Simulation summary

GGA-PBEsol predicts that a TaNb$_{2}$Mo$_{3}$(110) slab (P4/mmm, tetragonal) (film thickness 4.5 Å) has a DOS near E$_{F}$ (about ±0.2 eV) of 1.299 states/eV per atom. GGA-PBEsol predicts that a HfMoN$_{2}$(100) slab (Pnma, orthorhombic) (film thickness 5.4 Å) has a DOS near E$_{F}$ (about ±0.2 eV) of 0.485 states/eV per atom. r²SCAN gives a CaTiIr$_{2}$Ge(100) slab (I-4m2, tetragonal) (film thickness 8.1 Å) a DOS near E$_{F}$ (about ±0.2 eV) of 0.641 states/eV per atom. r²SCAN gives the (10-10) surface of Sr2YS3 (P-3m1) (10.5 Å film) a DOS near E$_{F}$ (about ±0.2 eV) of 0.392 states/eV per atom. HSE12s gives a (0001) film of TiGe2 (about 11 Å thick, with Hf for the outermost Ti) a DOS near E$_{F}$ (about ±0.2 eV) of 0.369 states/eV per atom. GAM gives an IrIn$_{2}$(101) slab (I4/mcm, tetragonal) (film thickness 12.8 Å) a DOS near E$_{F}$ (about ±0.2 eV) of 0.501 states/eV per atom. HSE12s gives a ZrRhGa(10-10) slab (P-62m, hexagonal) (film thickness 12.5 Å) a DOS near E$_{F}$ (about ±0.2 eV) of 0.505 states/eV per atom. r²SCAN gives a ZrNiGe(001) slab (Pnma, orthorhombic) (film thickness 10.9 Å) a DOS near E$_{F}$ (about ±0.2 eV) of 0.582 states/eV per atom. HSE predicts that the (10-10) surface of Ni6Ge2Si (P-62m) (22.2 Å film) has a DOS near E$_{F}$ (about ±0.2 eV) of 0.273 states/eV per atom. GGA-PBEsol gives YIr$_{2}$P$_{2}$ (P4/nmm, tetragonal) a DOS near E$_{F}$ (about ±0.2 eV) of 0.358 states/eV per atom. r²SCAN predicts that a LaIrRhSnP(100) slab (P4/nmm, tetragonal) (film thickness 6.2 Å) has a DOS near E$_{F}$ (about ±0.2 eV) of 0.568 states/eV per atom. optB88-vdW predicts that the (11-20) surface of PdCu2Sn2 (P-6m2) (6.6 Å film) has a DOS near E$_{F}$ (about ±0.2 eV) of 0.482 states/eV per atom.